When N on O's site next to Na on Zn's site in wurtzite ZnO (P63mc) (charge +2, spin 1, about C1 symmetry, nucleus: O with 1 N at 1.25 Å, 1 Zn at 2.11 Å and 1 Na at 2.21 Å, 1.25 Å from the atom with the most spin) is calculated with r2SCAN on HSE06 geometries (remark: in a test radical the isotropic part was over 25% off the all-electron value), the isotropic hyperfine interaction with the oxygen-17 nucleus is -41.4 MHz and the axial component of the ¹⁷O hyperfine tensor, (A∥ − A_iso)/2 is 27.6 MHz.

We ran RPBE on r2SCAN+rVV10 geometries on a shorted metal-ferroelectric-metal structure of Pca2_1 Hf0.5Zr0.5O2(111) with Ru(0001) as top and bottom electrodes (6 cation planes thick, ordered alloy, hcp Ru strained to fit the film, abrupt single-domain model, polarization counted from cubic fluorite, with Zr in place of all the outermost cations at its top interface, at the top electrode) (remark: the same calculation in r2SCAN+rVV10 missed its lab check; includes any change in the interface's bonding) and found that its ferroelectric modulation of the electron barrier height (polarisation away from minus towards the electrode) is -0.25 eV.

We ran DFT-PBEsol on Ni on Ca's site next to a vacancy of Ca in CaF2 (Fm-3m) (in the lowest form on its migration path) (remark: a rival form or path lies close; not checked against measurements) and found that its relaxation volume in charge state -2 with the Fermi level at the valence band maximum is 10.3 Å^3 and its relaxation volume at charge -2, Fermi level at the bottom of the conduction band is -11.4 Å^3.

When an O atom (neighbours Ga at 1.86 Å (which has 4 O), Ga at 1.87 Å (4 O), Zn at 1.97 Å (4 O); 2.23 Å from the defect) at an O vacancy (charge +2; the missing O was bonded to 2 Ga and 1 Zn; nearest metals Ga at 2.0 Å, Zn at 2.4 Å, Ga at 2.9 Å, Ga at 3.0 Å and Ga at 3.1 Å) in amorphous Ga-Zn oxide (Ga:Zn = 5:1) (1 eV broadening, energy scale calibrated to ZnO's measured peak) is calculated with r2SCAN with a full core hole (remark: such values missed their lab check; a learned potential made the glass; includes a lasting rearrangement of the glass), the X-ray absorption onset E_onset at the O K edge (0.25 Mb criterion) is 532.91 eV, the intensity-weighted mean energy of the O K-edge absorption (528–548 eV) is 538.56 eV, the energy position of peak 1 of 2 in the O K-edge X-ray absorption near-edge structure is 534.3 eV and the absorption peak position E_peak at the O K edge (peak 2 of 2) is 536.7 eV.

We ran optB88-vdW//rev-vdW-DF2 on splitting of CHCHCCO* into co-products CHCHC* and CO* on the (100) face of iridium (remark: not checked against measurements) and found that its surface reaction energy ΔE, each adsorbate in its own cell is -0.68 eV.

When monolayer ZrS2 on a polar monolayer of CuGaP2Se6 (√3×√3 on 1×1 cells, rotated by 30°, the polar layer strained to fit, the polar layer's dipole away from ZrS2, which lies on its side without the Cu) is calculated with optB86b-vdW (remark: not checked against measurements), the valence band edge referenced to the upper vacuum level is -5.938 eV and the CB edge position vs. top vacuum level is -5.467 eV.

We ran LAK on r2SCAN+rVV10 geometries on 2H-WSe2 (P63/mmc) with Re on 2% of the W sites (3.2×10²⁰ cm⁻³) (bulk layered crystal, periodic array of neutral dopants, at the undoped r2SCAN+rVV10 lattice, site symmetry mm2, no spin-orbit coupling) (remark: not checked against measurements; another form is close in energy, and other methods may prefer it) and found that its ΔE_V on doping (host-core aligned) is -0.014 eV, its Bloch spectral weight of the VB edge is 98 %, its percentage contribution of rhenium to the valence band maximum (VBM) is 1.6 %, its energy of the minority-spin valence band edge relative to the majority-spin edge is 0.023 eV, its doping-induced conduction band edge shift (aligned at the host cores) is 0.000 eV and its unfolded spectral weight of the conduction band minimum is 86 %.

When cyclic surface species [C(CHC)CHCHCHCH] on the Al termination of Ni2Al3(10-11) is calculated with RPBE//rev-vdW-DF2 (remark: the same calculation in rev-vdW-DF2 missed its lab check), the formation energy (reference species: CH4(g), H2(g)) is 8.71 eV.